First-principles data

## tetragonal Ga3Ti12Zn in P4/mmm, tetragonal
r2SCAN results
ρ × λ (worst axis): 18.0 ×10⁻¹⁶ Ω m²

## CePdTl in P-62m
r2SCAN results
ρ × λ (worst axis): 31.8 ×10⁻¹⁶ Ω m²

## tetragonal MoSc2 in P4/nmm, tetragonal
r2SCAN results
ρ × λ (worst axis): 36.0 ×10⁻¹⁶ Ω m²
spin polarisation of the current: -8 %

## monoclinic Al3C3Nb4Ti2 in C2/c, monoclinic
r2SCAN results
ρ × λ (worst axis): 34.7 ×10⁻¹⁶ Ω m²

## ScZrS in P4/nmm
r2SCAN results
ρ × λ (worst axis): 16.1 ×10⁻¹⁶ Ω m²
spin polarisation of the current: -5 %

## monoclinic Au6CuPd2 in C2/m, monoclinic
r2SCAN results
ρ × λ (worst axis): 13.4 ×10⁻¹⁶ Ω m²

## orthorhombic Co2Hf2Ta in Immm, orthorhombic
r2SCAN results
ρ × λ (worst axis): 12.3 ×10⁻¹⁶ Ω m²

## orthorhombic Ga2Pd2Sr3 in Pbcm, orthorhombic
r2SCAN results
ρ × λ (worst axis): 63.6 ×10⁻¹⁶ Ω m²

## orthorhombic Ag4Ge2Sc3Si2 in Immm, orthorhombic
r2SCAN results
ρ × λ (worst axis): 69.2 ×10⁻¹⁶ Ω m²

## Nb5Ga13 in Cmmm
r2SCAN results
ρ × λ (worst axis): 46.4 ×10⁻¹⁶ Ω m²

## monoclinic Hf3Pd4Sb4 in Pm, monoclinic
r2SCAN results
ρ × λ (worst axis): 360 ×10⁻¹⁶ Ω m²

## orthorhombic AuCa4N2Sn in Amm2, orthorhombic
r2SCAN results
ρ × λ (worst axis): 314 ×10⁻¹⁶ Ω m²